non-crystalline SiBCN with 8 atom % H (represented by Si₂₈B₂₄N₅₄C₈H₁₀), reaction B-N + CH3OH → B-OCH3 + H-N of one molecule with one B-N bond, at one 1.46 Å bond picked for a low transition state, with the attacked B bonded to 2 N and 1 C, and the leaving N to 1 B and 2 Si at angles of 109° and 114° to the bond, with the molecule beside it, before it reacts / r2SCAN+rVV10 (remark: the glass is a bond-switching model) / Bader charge of the attacked B: 2.15 e / Bader charge of the leaving N: -2.31 e / Bader charge of the molecule's O: -1.24 e / Bader charge of the transferred H: 0.65 e